Calculated properties

With r2SCAN, we obtain for Ra$_6$Hf$_5$TiO$_{18}$ in C2/m a formation energy of -3.5 eV per atom.
With r2SCAN, we obtain for Zn$_4$In$_3$AlP$_4$Te$_4$ in R3m a formation energy of -0.5 eV per atom.